Simulation summary

r2SCAN gives the (1 0 7) face of Fe₄Co (I4/mmm, tetragonal) an E_surf of 2.72 J/m2.

r2SCAN predicts that the (0 1 0) face of HfTaSi (Fmmm, orthorhombic) has an E_surf of 2.92 J/m2.

r2SCAN+rVV10 gives the (11-2) surface of Rb2MoO4 (C2/m) an E_surf of 0.36 J/m2.

r2SCAN gives the (1 3 0) face of Sr₄CdO₅ (I4/m, tetragonal) an E_surf of 0.60 J/m2.

r2SCAN predicts that the (1 1 -1) face of AgIn₈(PF₆)₇F₆ (P1, triclinic) (remark: may be polar) has an E_surf of 0.13 J/m2.

r2SCAN gives the (3 1 -1) face of Ni₃In₂O₈ (C2/m, monoclinic) an E_surf of 1.08 J/m2.

r2SCAN gives the (2 0 1) face of YCuO₃ (Pnma, orthorhombic) an E_surf of 1.31 J/m2.

r2SCAN+rVV10 predicts that the (1 0 1) face of K₂TeBr₂Cl₄ (P2₁/c, monoclinic) has an E_surf of 0.14 J/m2.

r2SCAN predicts that the (0 1 1) face of Bi₃TeO₇ (C222₁, orthorhombic) (remark: perhaps lowered by a distortion) has an E_surf of 0.07 J/m2.

r2SCAN+rVV10 predicts that the (1 0 -1) face of Ga₃V(NO₂)₄(NO₃)₁₆ (C2, monoclinic) (remark: perhaps lowered by a distortion) has an E_surf of 0.19 J/m2.

r2SCAN predicts that the (311) surface of R-Nb2O5 (C2/m) has an E_surf of 0.61 J/m2.

r2SCAN predicts that the (01-12) face of CaAlSiH (P3m1, trigonal) (remark: may be polar) has an E_surf of 0.94 J/m2.

r2SCAN gives the (110) surface of Hf6Ni8Be15 (Fm-3m) (no spin) an E_surf of 2.48 J/m2.

r2SCAN gives the (101) surface of TiGeO4 (P-421m) an E_surf of 1.02 J/m2.

r2SCAN+U+rVV10 predicts that the (1 1 2) face of paratellurite (tellurium dioxide) has an E_surf of 0.71 J/m2.

r2SCAN+rVV10 predicts that the (1 0 0) face of Ba₃Au₄Sb₄ (C2/m, monoclinic) has an E_surf of 0.67 J/m2.